Simulation summary

decomposition of adsorbed Ru(PF3)5 to adsorbed Ru(PF3)4 and adsorbed PF3 on Ru(0001) with 2.5 preadsorbed I atoms per nm², 1.59 nm² of surface per periodic cell by optB88-vdW//rev-vdW-DF2 (remark: this method puts whole depositions too far uphill; an adsorbed state may be short-lived; the layer rearranges into a lower form than its reference; the layer has a lower arrangement that the search missed; the search may have missed a lower arrangement of the layer) -> reaction energy for separately adsorbed reactants and products -2.75 eV
cleavage of the Sc–N bond by aqueous HF2⁻ in the ScF2(H2O)-NHSc(OH)2(H2O) cluster model of ScN, 3 additional explicit H₂O, etchant at 1 mol L⁻¹, path starting with binding of the new group at the metal center by r2SCAN-D4/SMD//B3LYP-D4 (remark: this method missed its lab check; the change with temperature is unreliable; the metal has fewer neighbors than in many solids, so may react far more easily than its film; the metal may hold too few waters; ωB97M-V's barriers on metals are below measured ones; forms with a further bridge, which can be much lower, were left out) -> log10 of the reaction rate per bond in 1/s from the Eyring equation at 80 °C with 1 M etchant 7.8
4H-SiC(0001) with a monolayer of H (one on each outermost Si atom), etch step (*C)3Si• + SF4(g) → (*C)3SiF + SF3(g) (the dangling bond taking F from SF4), computational cell spanning 0.98 nm² in the surface plane by transition-state theory on RPBE//r2SCAN+rVV10 (remark: r2SCAN+rVV10 missed its lab check on barriers; on the hexagonally stacked one of this polytype's two terraces; semilocal DFT tends to lower or remove radicals' barriers) -> log₁₀[r(1 Torr, 25 °C)/s⁻¹] for reaction from the gas phase (r per free site) -5.8, log₁₀[r(1 Torr, 250 °C)/s⁻¹] for reaction from the gas phase (r per free site) -2.2, log₁₀[r(1 Torr, 600 °C)/s⁻¹] for reaction from the gas phase (r per free site) -0.1
monolayer of WSe2, one impact of a neutral 50 eV Ar atom, incident along the normal, on a line that passes 1.12 Å from Se at the top and 1.16 Å from W 1.7 Å below the top, slab at 0 K, at the moment of the greatest force on the projectile by RPBE on r2SCAN geometries (remark: not checked against measurements; one trajectory, not a mean) -> potential energy change ΔE_pot from the resting slab and far-off projectile 20.46 eV